reaction Hf(MeCp)2* + H* → Hf(MeCp)* + MeCpH* on Si-terminated HfSi(210) (axes b < c < a), MeCpH: 1-methylcyclopentadiene / r2SCAN+rVV10//rev-vdW-DF2 (remark: the same calculation in rev-vdW-DF2 missed its lab check; a lower minimum lies just before the saddle; only an estimate, as no saddle converged) / activation energy relative to the separately adsorbed reactants 0.71 eV
the reaction Rh(C2H4)2(acac)* + H* → Rh(C2H4)2* + Hacac* on Rh(100), Hacac: acetylacetone (enol), acac: acetylacetonate / RPBE//rev-vdW-DF2 (remark: the saddle is only one stage's, and another may be higher; DFT didn't follow the whole path) / activation energy relative to the separately adsorbed reactants 0.90 eV
the reaction Ru(cymene)(chd)* + O* → Ru(chd)* + cyclo[C(CH(CH3)2)CHCHC(CH3)(O)CHCH]* on Ru(10-15) precovered with 5.9 O per nm², 1.69 nm² cell, chd: 1,3-cyclohexadiene, cymene: p-cymene / r2SCAN+rVV10//rev-vdW-DF2 (remark: the same calculation in rev-vdW-DF2 missed its lab check on clean surfaces' barriers; the layer rearranges into a higher form than its reference, and a lower one may exist; an adsorbate's ring lies on the surface, and has nearly left its metal; an adsorbed state may be short-lived; it may split as it lands; the search may have missed a lower arrangement of the layer; an earlier saddle may be higher) / activation energy relative to the separately adsorbed reactants 2.23 eV
RuF₅* + Al* → RuF₄* + AlF* at the Al-terminated (100) facet of RuAl with 14.9 Al per nm² already preadsorbed, 1.07 nm² cell / rev-vdW-DF2 (remark: this method missed its lab check on clean surfaces' barriers; the surface itself rearranges; it may split as it lands; the layer is metastable; the barrier may be too low, as DFT didn't follow the whole path; further bonds break past the saddle) / activation energy relative to the separately adsorbed reactants 0.40 eV
the reaction SiH4* + F* → SiH3* + HF* on Si-terminated NbSi2(10-12) precovered with 16.3 F per nm², 1.53 nm² cell / RPBE//rev-vdW-DF2 (remark: the surface itself rearranges; it may split as it lands; the layer rearranges into a higher form than its reference, and a lower one may exist; the layer has a lower arrangement that the search missed; may include a further rebuilding of the surface; only an estimate, as no saddle converged) / activation energy relative to the separately adsorbed reactants 2.69 eV
CCCH₂CH₂CHO* + O* -> CCCH₂CH₂CO* + OH* on Ir (100) / optB88-vdW//rev-vdW-DF2 (remark: the same calculation in rev-vdW-DF2 missed its lab check) / activation energy relative to the separately adsorbed reactants 0.44 eV
CHCHCCHCH₂CHC* + O* -> CCHCH₂CHCCHC* + OH* on Pt (111) / rev-vdW-DF2 (remark: this method missed its lab check) / activation energy relative to the separately adsorbed reactants 1.60 eV
the reaction MoO2I2* + B* → MoO2I* + BI* on Mo(321) precovered with 16.2 B per nm², 1.11 nm² cell / r2SCAN+rVV10//rev-vdW-DF2 (remark: the same calculation in rev-vdW-DF2 missed its lab check on clean surfaces' barriers; it may split as it lands; the search may have missed a lower arrangement of the layer) / activation energy relative to the separately adsorbed reactants 0.80 eV
Ni(CH₂CHCH₂)₂* + O* -> Ni(CH₂CHCH₂)* + CH₂CHCH₂O* on Ni (111) / r2SCAN+rVV10//rev-vdW-DF2 (remark: the same calculation in rev-vdW-DF2 missed its lab check; the saddle is only one stage's, and another may be higher; DFT didn't follow the whole path) / activation energy relative to the separately adsorbed reactants 1.36 eV
MoO₂Br₂* + Si* → MoO₂Br* + SiBr* on Si-terminated Mo₅Si₃(110) / RPBE//rev-vdW-DF2 / activation energy relative to the separately adsorbed reactants 0.93 eV
reaction HfNCl* + H* → HfN* + HCl* on Hf/N-terminated HfN(100) / rev-vdW-DF2 (remark: this method missed its lab check; freeing the products takes more than this barrier; the path's real top is probably higher; only an estimate, as no saddle converged; a reactant or product has no intact minimum) / activation energy relative to the separately adsorbed reactants 2.88 eV
reaction Co(tmeda)Cl₂* + SiH₃* → Co(tmeda)Cl* + SiH₃Cl* on Si-terminated CoSi₂(111), tmeda: tetramethylethylenediamine / optB88-vdW//rev-vdW-DF2 (remark: the same calculation in rev-vdW-DF2 missed its lab check; only an estimate, as no saddle converged) / activation energy relative to the separately adsorbed reactants 0.38 eV